With r2SCAN+D3(BJ), we obtain for Pt$_{3}$Se$_{4}$Te$_{2}$ (P3m1, #156) (at 1 GPa) (remark: without LO-TO splitting) a highest Γ-point phonon frequency of 218 cm⁻¹.
With r²SCAN, we obtain for TiPd$_{2}$ (I4/mmm, #139) (+3% uniaxial strain along [100], other dimensions held) (remark: without LO-TO splitting) a highest Γ-point phonon frequency of 202 cm⁻¹.